Computed values

Within TM, a Zn-on-Al substitution (site 6 of 6) in CoCu3Al6 (space group P3m1, #156) (1 of 18 replaced) (remark: doubtful: it includes the strain energy of another functional's geometry) is found to have an energy of substitution of 0.1 eV. Within DFT-LDA, a Br-on-S substitution in Cu2ZnSiS2Te2 (space group C2, #5) (1 of 8 replaced) (remark: doubtful: it includes the strain energy of another functional's geometry) is found to have an energy of substitution of 1.3 eV. Within DFT (r2SCAN), Zn substituting for Al in Zr2VAl3 (space group R-3m) (1 in 12) is found to have an energy of substitution of 0.4 eV. Within r2SCAN+SOC, a Hg-on-In substitution in wurtzite InAs (1 of 18 replaced) (remark: doubtful: it includes the strain energy of another functional's geometry) is found to have an energy of substitution of 1.4 eV. Within r2SCAN+D3(BJ), Se substituting for S in Zr2PS2 (space group R-3m) (1 in 14) is found to have an energy of substitution of 0.4 eV. Within optB88-vdW, Pt substituting for Al in Ti3AlC2 (space group P63/mmc) (1 in 8) (remark: doubtful: it includes the strain energy of another functional's geometry) is found to have an energy of substitution of -0.4 eV. A Cd-on-Hg substitution in CuHg2GaSe4 (space group I-42m, #121) (1 of 8 replaced) was studied in DFT-LDA (remark: doubtful: it includes the strain energy of another functional's geometry), where its energy of substitution equals -0.6 eV. Within hybrid DFT (HSE06), a W-on-vanadium substitution (site 1 of 2) in TaV3Mo4 (space group Pmmm, #47) (1 of 12 replaced) (remark: doubtful: it includes the strain energy of another functional's geometry) is found to have an energy of substitution of 0.0 eV. Within DFT (PBEsol), a Zn-on-In substitution in PdNiIn4 (space group Fmmm, #69) (1 of 16 replaced) is found to have an energy of substitution of 0.2 eV. Fe substituting for Sn in CaSnO3 (space group R-3) (1 in 8) was studied in hybrid DFT (HSE06), where its energy of substitution equals 2.4 eV. Within PET-OMat-S (machine-learned potential), a Sb-on-Sn substitution (site 2 of 2) in Ti2Sn3Se10 (space group P-1, #2) (1 of 6 replaced) (remark: doubtful: it includes the strain energy of another functional's geometry) is found to have an energy of substitution of 0.3 eV. Within SevenNet-0 (machine-learned potential), an Al-on-Pt substitution in TaPt (space group Pmma, #51) (1 of 16 replaced) is found to have an energy of substitution of 0.5 eV. Within r2SCAN+SOC, Zr substituting for Hf in Hf6O (space group R-3) (1 in 24) (remark: doubtful: it includes the strain energy of another functional's geometry) is found to have an energy of substitution of 0.0 eV. A Fe-on-Ni substitution in Ni3In (space group P6_3/mmc, #194) (1 of 18 replaced) was studied in SOGGA (remark: doubtful: it includes the strain energy of another functional's geometry), where its energy of substitution equals 0.2 eV. S substituting for Br (6-fold site) in CsLi2BaBr5 (space group P4/mmm) (1 in 20) was studied in DFT (PBEsol), where its energy of substitution equals 3.0 eV. A Cu-on-Mg substitution in Rb2MgZn2Se4 (space group C2/m, #12) (1 of 4 replaced) was studied in r2SCAN+rVV10 (remark: doubtful: it includes the strain energy of another functional's geometry), where its energy of substitution equals 3.0 eV. An Au-on-In substitution (site 2 of 2) in gamma-InSe (space group R3m, #160) (1 of 14 replaced) was studied in DFT-LDA (remark: doubtful: it includes the strain energy of another functional's geometry), where its energy of substitution equals 2.1 eV. An As-on-Ge substitution (next to 3 Ge and 1 Sn) in Sn5Ge3Si4 (space group P3m1, #156) (1 of 9 replaced) was studied in GAM (remark: doubtful), where its energy of substitution equals 0.3 eV. A Sr-on-Ca substitution in Ca2PdAl3 (space group P6_3/mmc, #194) (1 of 12 replaced) was studied in DFT-LDA (remark: doubtful: it includes the strain energy of another functional's geometry), where its energy of substitution equals 0.5 eV. Within r2SCAN+rVV10, Mg substituting for In (6-fold site) in Ni2AgIn (space group P-3m1) (1 in 9) is found to have an energy of substitution of 0.5 eV. Within DFT (PBEsol), a Ru-on-Zn substitution in Zn2SiO4-II (1 of 16 replaced) is found to have an energy of substitution of 5.3 eV. Within r2SCAN+SOC, an In-on-Al substitution in V2Ir3Al (space group P4/mmm, #123) (1 of 4 replaced) is found to have an energy of substitution of 2.4 eV. Within BEEF-vdW, Ag substituting for Ti in L12 TiAl3 (space group Pm-3m) (1 in 8) is found to have an energy of substitution of 2.1 eV. Within hybrid DFT (HSE06), a Cl-on-Se substitution (site 1 of 2) in Zn3Se2Te (space group P3m1, #156) (1 of 8 replaced) (remark: doubtful: it includes the strain energy of another functional's geometry) is found to have an energy of substitution of 1.5 eV.